According to r²SCAN+rVV10, monoclinic RuSiSe (P2₁/c, No. 14) has a calculated electronic band gap of 0.6 eV.